1. elementary step HCOOH* → COOH* + H* on EtCp-covered Ru(0001) (1.9 EtCp nm⁻²), 1.59 nm² cell: RPBE//rev-vdW-DF2 (remark: any barrier to entering the layer is left out) ETS − E(gas-phase reactant) 0.93 eV
2. splitting of HCOOH* into HCO* and OH* on the (110) face of molybdenum with preadsorbed fluorine at 10.7 × 10¹⁴ cm⁻², 1.12 nm² cell: r²SCAN+rVV10//rev-vdW-DF2 (remark: the same calculation in rev-vdW-DF2 missed its lab check on clean surfaces' barriers; the layer has a lower arrangement that the search missed; the barrier may be too high, as the path starts above the reactants' lowest state; the layer rearranges into a higher form than its reference, and a lower one may exist; any barrier to entering the layer is left out) ETS − E(gas-phase reactant) -1.18 eV